When a (1 0 0)-oriented LaPd<sub>2</sub>Sb<sub>2</sub> surface (P4/nmm) (9.3 Å thick layer) is calculated with PET-OMat-S (machine-learned potential), the surface energy σ is 0.7 J m⁻².